an index that was given by hand predicts that half-Heusler TaIrGe (gap: HSE06, wavelength: 365, period: 100, width: 30, height: 150) (remark: with an index that was given by hand) has a wire-grid polarizer transmittance at 365 nm of 58 %, an optical constant n of the film at a wavelength of 365 nm of 4.01 and a thin-film extinction coefficient (k) at λ = 365 nm of 2.44.

r2SCAN predicts that trigonal WN2H in #156 has a smallest eigenvalue of the plasma frequency tensor of 0.61 eV, a median-to-maximum ratio of the plasma frequencies along the three principal axes of 1, an integrated solar absorptance A_sol of an optically flat surface of 65 %, a visible light transmission (VLT) at 10 nm film thickness of 41 %, a −Re(ε)/Im(ε) at a wavelength of 633 nm of 0.00 and a R(633 nm) of 34 %.

HSE06 predicts that monoclinic Sr5Ge2N6 in #15 has a calculated minimum direct band gap of 2.73 eV, a density of 4.94 g/cm^3 and an energy relative to competing phases of 18 meV atom⁻¹.

Boltzmann equation in the hybrid HSE06+D3 gives rhombohedral GaSiS in #166 (temperature: 300) an average κL at room temperature (HSE06, BTE) of 25.61 W m⁻¹ K⁻¹, a κL along the lowest-κ direction at room temperature (HSE06, BTE) of 3.86 W m⁻¹ K⁻¹, an anisotropy factor κ_lat(max)/κ_lat(min) at room temperature from the BTE with the HSE06 hybrid functional of 9.45, a mean frequency-normalised phonon linewidth at room temperature from HSE06 Boltzmann transport of 0.40 % and a relative coherence contribution to the lattice thermal conductivity at room temperature (BTE, HSE06) of 0.00 %.

r2SCAN predicts that rhombohedral AgNbO3 in #148 has a density of 6.12 g/cm^3, an energy relative to competing phases of 11 meV atom⁻¹ and a cohesive energy of the solid of 5.65 eV atom⁻¹. Experimentally, AgNbO3 (phase not stated) has a density of 6.8 g/cm³ (theoretical (X-ray) density).

r2SCAN predicts that tetragonal CdZnSiSe4 in #82 has a V/N of 24.9 A^3/atom.

HSE06 gives monoclinic CsZr2Ti3NbO13 in #11 a calculated band gap of 4.74 eV.

HSE06 predicts that orthorhombic AlVO4 in #63 (temperature: 300) has a κL along c at room temperature (HSE06, phonon BTE) of 17.27 W m⁻¹ K⁻¹.

HSE06 predicts that β-ZrNBr has a calculated minimum direct band gap of 3.04 eV.

r2SCAN+D4 predicts that r-BN in #160 has a K0 of 143 GPa. Measurements on BN (R3m) find a bulk modulus of 33.4 GPa (rhombohedral, energy-dispersive XRD).

r2SCAN predicts that cubic Li2CuSi in #216 has a net magnetization of 0.00 μB per atom.

r2SCAN predicts that orthorhombic ordered Ga0.4Al0.6Ge2P in #25 has a shear modulus G of 54 GPa and an elastic modulus of 133 GPa.

r2SCAN gives tetragonal RbUSbO6 in #76 (temperature: 300) a c-axis phonon thermal conductivity κph at room temperature (Boltzmann transport equation, r²SCAN meta-GGA) of 1.12 W m⁻¹ K⁻¹.

r2SCANh predicts that RbHf6(CN2)2F21 in Cm has an electronic dielectric constant of 2.42, a lowest Γ-point optical vibrational wavenumber of 20 1/cm and an ω_max(Γ) with LO–TO splitting of 2311 1/cm.

r2SCAN+rVV10 gives rhombohedral ordered Zr0.5Ti0.5N in #166 a width of the energy window where the principal components of Re ε differ in sign of 0.00 eV, a chroma √(a*² + b*²) of 31, a L* of 91, a CIE a* of -5, a b* of 31 and a smallest eigenvalue of the plasma frequency tensor of 7.45 eV.

r2SCAN+rVV10 gives W7MoSe16 in P-6m2 an E_f of -0.63 eV atom⁻¹.

r2SCAN+rVV10 predicts that beta-NaVO3 has a density of 3.05 g/cm^3, an energy relative to competing phases of 8 meV atom⁻¹ and a cohesive energy of the solid of 5.43 eV atom⁻¹. Experimentally, it has a density of 2.877 g/cm³ (β, metamunirite, synthetic, specific gravity).

derived from AMSET without the carriers' screening of phonons (r2SCAN's bands fitted to HSE06's, with spin-orbit coupling), and from the phonons' Boltzmann equation (r2SCAN+rVV10) predicts that orthorhombic BaCd2Sb2 in #62 (temperature: 300) has a dimensionless figure of merit at 600 K, optimised over electron concentration, with the phonon thermal conductivity scaled from 300 K of 1.39.

r2SCAN gives MgZnO2 in Pna21 (temperature: 300) a c-axis phonon thermal conductivity κph at room temperature (Boltzmann transport equation, r²SCAN meta-GGA) of 28.62 W m⁻¹ K⁻¹.

an index that was given by hand gives trigonal Mo4ReN3 in #156 (gap: HSE06, wavelength: 365, period: 100, width: 30, height: 150) (remark: with an index that was given by hand) an ER of the wire-grid polarizer (WGP) at 365 nm of 56.9 dB, a wire-grid polarizer transmittance at 365 nm of 58 %, an optical constant n of the film at a wavelength of 365 nm of 3.99 and a thin-film extinction coefficient (k) at λ = 365 nm of 2.63.

r2SCAN gives monoclinic SrCaVMoO6 in #4 (wavelength: 633, thickness: 10) a smallest eigenvalue of the plasma frequency tensor of 0.06 eV, a median-to-maximum ratio of the plasma frequencies along the three principal axes of 0.94, an energy width ΔE of the transparent range above the lowest plasmon resonance of 1.78 eV, a R(633 nm) of 64 %, a −Re(ε)/Im(ε) at a wavelength of 633 nm of 2.52 and a L* of 36.

r2SCAN+rVV10 gives trigonal Mg5Pd5Sb in #156 a density of 6.92 g/cm^3, an energy relative to competing phases of 2 meV atom⁻¹, a cohesive energy of the solid of 3.78 eV atom⁻¹ and a DOS at EF of 0.38 per eV per atom.

HSE06 without dispersion (on r2SCAN+U+rVV10's structures) predicts that VF2 in P-3m1 (scheme: MBD-FI, parts: layers) has an exfoliation energy per unit area from dispersion-uncorrected HSE06 of -4.6 meV Å⁻².

r2SCAN gives monoclinic Sc5Se6 in #12 an energy width ΔE of the transparent range above the lowest plasmon resonance of 0.00 eV, a width of the energy window where the principal components of Re ε differ in sign of 0.00 eV, a chroma √(a*² + b*²) of 18, a L* of 43, a CIE a* of -5 and a b* of -17.